{"formula": "OH-modified Si(111) with one Si–OH bond at every surface Si atom", "case": "band of the symmetric Mo-O stretch of O bonded to Mo (one mode per cell) at the reacting site after the step O-H* + MoO2Cl2 → O-MoO2Cl* + HCl, cell covering 1.2 square nanometres", "xc": "rev-vdW-DF2", "remark": "an idealized termination; the product may have lower forms", "band position (harmonic approximation) [cm^-1]": 958}